Simulation summary

low-density non-crystalline InGaZnO4 (mass density 4.75 g/cm³), O atom (neighbours Zn at 1.84 Å (which has 4 O), In at 2.04 Å (5 O), In at 2.05 Å (5 O)), defect-free, quenched sample 1, 1 eV broadening, energy scale calibrated to ZnO's measured peak by r2SCAN with a full core hole (remark: such values missed their lab check; a learned potential made the glass) => O K-edge absorption onset at a cross section of 0.25 Mb 531.39 eV, centroid energy of the O K-edge absorption spectrum between 528 and 548 eV 538.75 eV, oxygen K-edge absorption peak energy (1st of 5 peaks) 533.0 eV, absorption peak position E_peak at the O K edge (peak 2 of 5) 534.9 eV, hν at O K-edge XAS peak 3 of 5 537.0 eV, O K-edge XANES peak energy (peak 4 of 5) 540.1 eV